According to TASK, silicon substituted for carbon near the interface of SiO2 with the (1-100) face of 4H-SiC (2.1 Å into the 4H-SiC from interface 2, at a site bonded to 4 Si) (remark: one site in one model; a metastable level in HSE06; the same calculation in HSE06 missed its lab check) has a transition level above valence band of 4H-SiC (+1/0) of 0.08 eV.